Simulation summary

With r2SCAN, we obtain for Au₆Ca₂In₃ [Cmmm] an absorption of a small sphere in water (400 to 700 nm) of 21 μm²/μm³ and an absorption of a small sphere in water (700 to 1350 nm) of 3.2 μm²/μm³.

Calculations on Tl2YUSe4 [P2/m] with r2SCAN+rVV10 shifted to the HSE06 gap yield a refractive index at 589 nm (along b) of 2.24, a refractive index at 589 nm (along a) of 2.29 and a refractive index at 589 nm (perpendicular to the ab plane) of 3.00.

With r2SCAN, we obtain for ordered Cd₀.₈Zn₀.₂O [R3m] a bulk modulus of 111 GPa.

With r2SCAN, we obtain for GeLiSc [P6̄2m] a states at the Fermi level per eV per atom of its element (Sc 3d) of 0.15, a states at the Fermi level per eV per atom of its element (Ge 4s) of 0.001 and a states at the Fermi level per eV per atom of its element (Ge 4p) of 0.065.

With r2SCAN, we obtain for NaHf2(AsO4)3 [R-3c] a mean Bader basin volume (Na) of 9.8 Å³, a mean Bader basin volume (Hf) of 9.9 Å³, a mean Bader basin volume (As) of 7.7 Å³ and a mean Bader basin volume (O) of 17.7 Å³.

With r2SCAN, we obtain for lithium oxybromide antiperovskite a mean Bader basin volume (Li) of 3.3 Å³, a mean Bader basin volume (O) of 18.6 Å³ and a mean Bader basin volume (Br) of 33.3 Å³.

Calculations on Ta3SBr6Cl [P3m1] with r2SCAN+rVV10 yield an energy above hull of 9 meV/atom, a cohesive energy of 4.64 eV/atom, a density of 6.68 g/cm³ and a formation energy with spin-orbit coupling of -1.148 eV/atom.

Calculations on sulfate of potash magnesia (K₂Mg₂(SO₄)₃) [P2₁3] with r2SCAN yield a field gradient Vzz (S) of 0.65 ×10²¹ V/m², a field gradient's asymmetry (S) of 0.94, a quadrupole coupling size (S) of 1.09 MHz and a highest NQR line (S) of 0.619 MHz.

With r2SCAN, we obtain for In₂MgSrZn [I4̄m2] a nearest neighbours (Mg–In) of 2.83 Å, a nearest neighbours (Zn–In) of 2.83 Å and a nearest neighbours (Sr–In) of 3.55 Å.

With r2SCAN + SOC, we obtain for hcp Pd [P63/mmc] a magnetic anisotropy constant of -3.13 MJ/m³, a magnetic anisotropy energy of -0.29 meV per magnetic atom and a spin magnetisation of 0.33 T.

With HSE06, we obtain for Cs2CdFe(CN)6 [Fm-3m] a calculated least direct gap of 5.92 eV and a calculated band gap with spin-orbit coupling of 5.68 eV.

With HSE06, we obtain for C5H2N2O6U [C2/c] a calculated least direct gap of 3.61 eV, a calculated band gap with spin-orbit coupling of 3.53 eV and a calculated least direct gap with spin-orbit coupling of 3.53 eV.